a-InGaZnO (In:Ga:Zn = 2:1:2), In atom (bonded to 6 O; 2.63 Å from the defect) at interstitial H (charge -1; as a hydroxyl; nearest metals Ga at 2.3 Å, Ga at 2.5 Å, Ga at 2.6 Å, Zn at 2.6 Å and In at 2.6 Å)
functional: r2SCAN
remark: not checked against measurements; a learned potential made the glass; metals trap two of the electrons, and in HSE06 such forms are almost never as stable as charge +1; includes a lasting rearrangement of the glass; without the cell's charged background, about 0.2 eV higher per unit of positive charge; with the core hole its sign may differ
In 1s BE shift (initial state only) vs. mean In BE of the defect-free film: 0.01 eV
change in the atom's initial-state In 1s binding energy on introducing the defect: 0.02 eV

a-InGaZnO (In:Ga:Zn = 3:2:1), In atom (bonded to 6 O; 3.11 Å from the defect) at an O vacancy (charge +2; the missing O was bonded to 2 In and 1 Ga; nearest metals Ga at 2.3 Å, In at 2.5 Å, In at 2.6 Å, Zn at 2.9 Å and In at 3.1 Å)
functional: r2SCAN
remark: not checked against measurements; a learned potential made the glass; without the cell's charged background, about 0.2 eV higher per unit of positive charge; with the core hole its sign may differ
In 1s BE shift (initial state only) vs. mean In BE of the defect-free film: -0.33 eV
change in the atom's initial-state In 1s binding energy on introducing the defect: -0.29 eV

a-InGaZnO (In:Ga:Zn = 5:1:3), In atom (bonded to 6 O; 3.70 Å from the defect) at interstitial H (charge -1; as H on metal; nearest metals In at 1.8 Å, In at 1.9 Å, Zn at 2.8 Å, Ga at 2.9 Å and Zn at 3.2 Å)
functional: r2SCAN
remark: not checked against measurements; a learned potential made the glass; usually not the lowest form at this charge; without the cell's charged background, about 0.2 eV higher per unit of positive charge; with the core hole its sign may differ
In 1s BE shift (initial state only) vs. mean In BE of the defect-free film: -0.37 eV
change in the atom's initial-state In 1s binding energy on introducing the defect: 0.08 eV

a-InGaZnO (In:Ga:Zn = 3:1:2), In atom (bonded to 6 O; 3.68 Å from the defect) at interstitial H (charge -1; as a hydroxyl; nearest metals Ga at 2.3 Å, Zn at 2.6 Å, In at 2.7 Å, Ga at 2.8 Å and In at 2.8 Å)
functional: r2SCAN
remark: not checked against measurements; a learned potential made the glass; it may ionize in a larger cell; metals trap two of the electrons, and in HSE06 such forms are almost never as stable as charge +1; without the cell's charged background, about 0.2 eV higher per unit of positive charge; with the core hole its sign may differ
In 1s BE shift (initial state only) vs. mean In BE of the defect-free film: -0.14 eV
change in the atom's initial-state In 1s binding energy on introducing the defect: -0.24 eV

a-InGaZnO (In:Ga:Zn = 1:3:2), In atom (bonded to 5 O; 3.89 Å from the defect) at an O vacancy (charge 0; the missing O was bonded to 1 In, 1 Ga and 2 Zn; nearest metals In at 1.5 Å, Zn at 1.8 Å, Ga at 2.0 Å, Zn at 2.5 Å and Ga at 3.6 Å)
functional: r2SCAN
remark: not checked against measurements; a learned potential made the glass; with the core hole its sign may differ
In 1s BE shift (initial state only) vs. mean In BE of the defect-free film: 0.13 eV
change in the atom's initial-state In 1s binding energy on introducing the defect: 0.04 eV

amorphous InGaZnO<sub>4</sub>, In atom (with a share of the trapped electrons; neighbours O at 2.07, 2.22 and 2.28 Å; nearest metal Zn at 3.05 Å; 2.08 Å from the defect) at an O vacancy holding one H (charge -1; as H on metal; the missing O was bonded to 3 In and 1 Zn; nearest metals In at 2.1 Å, In at 2.1 Å, In at 2.4 Å, Zn at 2.4 Å and Zn at 3.0 Å)
functional: r2SCAN
remark: not checked against measurements; a learned potential made the glass; it may ionize in a larger cell; metals trap two of the electrons, and in HSE06 such forms are almost never as stable as charge +1; without the cell's charged background, about 0.2 eV higher per unit of positive charge; with the core hole its sign may differ
In 1s BE shift (initial state only) vs. mean In BE of the defect-free film: -0.38 eV
change in the atom's initial-state In 1s binding energy on introducing the defect: -0.30 eV

a-InGaZnO (In:Ga:Zn = 10:1:1), In atom (neighbours O at 2.13, 2.15, 2.18, 2.36 and 2.41 Å; H at 1.84 Å; nearest metal In at 3.00 Å; 1.84 Å from the defect) at an O vacancy holding one H (charge -1; as H on metal; the missing O was bonded to 3 In; nearest metals In at 1.8 Å, In at 2.2 Å, In at 2.2 Å, In at 2.9 Å and In at 3.6 Å)
functional: r2SCAN
remark: not checked against measurements; a learned potential made the glass; it may ionize in a larger cell; metals trap two of the electrons, and in HSE06 such forms are almost never as stable as charge +1; without the cell's charged background, about 0.2 eV higher per unit of positive charge; with the core hole its sign may differ
In 1s BE shift (initial state only) vs. mean In BE of the defect-free film: 0.29 eV
change in the atom's initial-state In 1s binding energy on introducing the defect: 0.01 eV

amorphous indium-zinc oxide (1:2 In:Zn), In atom (bonded to 5 O and 1 H; to 6 O without the defect; 2.10 Å from the defect) at an O vacancy holding two H (charge 0; as two H on metals; the missing O was bonded to 1 In and 3 Zn; nearest metals Zn at 1.9 Å, Zn at 2.0 Å, In at 2.1 Å, Zn at 2.7 Å and Zn at 2.9 Å)
functional: r2SCAN
remark: not checked against measurements; a learned potential made the glass; with the core hole its sign may differ
In 1s BE shift (initial state only) vs. mean In BE of the defect-free film: 0.76 eV
change in the atom's initial-state In 1s binding energy on introducing the defect: 0.39 eV